Calculated properties

PBE0@PBE run on BiSbSeTe2 (C2/m, No. 12), freestanding sheet, 2 monolayers finished: calculated band gap = 1.17 eV